K4SrU3O12 (space group Im-3m, No. 229) | DFT (PBE) | calculated VBM–CBM gap: 2.1 eV
Li3Y2P3 (space group R-3m, No. 166) | r2SCAN+rVV10 | formation energy per atom: -1.3 eV/atom
Cu3MnO5 (space group P2/m, No. 10) | r2SCAN meta-GGA (remark: the magnetic order is undecided) | largest local moment: 2.50 Bohr magnetons | volume magnetization μ0M: 0.00 T | magnitude of the spin polarisation of the Fermi-level density of states: 73 % | magnetic energy difference ΔE = E_other − EFM (lowest-energy other order): -38 meV per magnetic atom
YScS3 (space group Pnma) | HSE06 hybrid DFT | calculated lowest direct bandgap: 2.95 eV
Mg2SnSiP4 (space group I-42m, No. 121) | r2SCANh | mean atomic volume: 23 Å³/atom
Ba3Sc4O9 (space group I4/mmm, No. 139) | r2SCAN meta-GGA | B0: 92 GPa
Mn5SbTe8 (space group P3m1, No. 156) | r2SCAN+rVV10 | calculated density: 6.29 g/cc | E_hull (compound itself excluded from the hull): 26 meV atom⁻¹ | cohesive energy: 3.27 eV/atom
PbEu3Se4 (space group Pmmm, No. 47) | r2SCAN+rVV10 (remark: the magnetic order is undecided) | magnetic moment per atom: 2.6 μB/atom
Ca(N3)2 (space group Fddd) | r2SCAN+rVV10 | magnetic moment per atom: 0.0 μB/atom
K4V7O16 (space group Cm, No. 8) | r2SCAN+U | mean atomic volume: 18 Å³/atom
Co3PdF12 (space group P-1, No. 2) | r2SCAN+U | calculated density: 4.38 g/cc | E_hull (compound itself excluded from the hull): 18 meV atom⁻¹
CsNiO2 (space group C2/c) | r2SCAN+U | calculated lowest direct bandgap: 2.05 eV
WC-type MoP | r2SCAN meta-GGA | Mo d-band centre (occupied states only): -3.35 eV
LiO2 (space group Pnma, No. 62) | r2SCAN meta-GGA | formation energy per atom: -1.0 eV/atom
V3Re5B4 (space group P1, No. 1) | r2SCAN meta-GGA | B0: 348 GPa
NaCdTl (space group Cmcm, No. 63) | r2SCAN meta-GGA | formation energy per atom: -0.1 eV/atom
CsPbClF2 (space group P4/mbm, No. 127) | r2SCAN+rVV10 | magnetic moment per atom: 0.0 μB/atom
ScZn3 (space group P63/mmc, No. 194) | r2SCAN meta-GGA | calculated density: 6.23 g/cc | E_hull (compound itself excluded from the hull): 30 meV atom⁻¹ | cohesive energy: 2.44 eV/atom | N(EF): 0.41 per eV per atom
TiGeSb (space group P4/nmm) | r2SCAN meta-GGA | magnetic moment per atom: 0.0 μB/atom
orthorhombic BaSi2 | r2SCAN+rVV10 | magnetic moment per atom: 0.0 μB/atom
Li5Te2Br (space group Imm2, No. 44) | HSEsol | calculated VBM–CBM gap: 2.9 eV
ZnBeS2 (space group Cm, No. 8) | r2SCAN meta-GGA | calculated density: 3.42 g/cc | E_hull (compound itself excluded from the hull): 19 meV atom⁻¹ | cohesive energy: 3.88 eV/atom
KAl(SO4)2 (space group P-3m1, No. 164) | HSE06 hybrid DFT | calculated lowest direct bandgap: 7.81 eV
Cs3Bi2Cl6F3 (space group P-3m1, No. 164) | r2SCAN+rVV10 | mean atomic volume: 28 Å³/atom
MoSeI (space group F-43m, No. 216) | r2SCAN+D4 | formation energy per atom: -0.6 eV/atom
BaLu2HfO6 (space group R3, No. 146) | r2SCAN meta-GGA | calculated density: 8.86 g/cc | E_hull (compound itself excluded from the hull): 102 meV atom⁻¹ | cohesive energy: 7.07 eV/atom
TlPrHgTe3 (space group R3m, No. 160) | r2SCAN+rVV10 (remark: 4f moments left out) | magnetic moment per atom: 0.0 μB/atom
guyanaite (CrO(OH)) (space group Pmn21, No. 31) | HSE06 hybrid DFT | calculated lowest direct bandgap: 4.58 eV
ordered K1.25Na0.75S (space group Pm, No. 6) | HSEsol | calculated lowest direct bandgap: 3.47 eV | calculated density: 2.11 g/cc | E_hull (compound itself excluded from the hull): 16 meV atom⁻¹
Ge3Te2S4 (space group Fdd2, No. 43) | HSEsol | magnetic moment per atom: 0.0 μB/atom
NiVCl6 (space group R-3) | r2SCAN+U | largest local moment: 1.66 Bohr magnetons | volume magnetization μ0M: 0.00 T | magnetic energy difference ΔE = E_other − EFM (lowest-energy other order): -15 meV per magnetic atom
Lu2Fe3Co (space group P63/mmc, No. 194) | r2SCAN meta-GGA | magnetic moment per atom: 1.2 μB/atom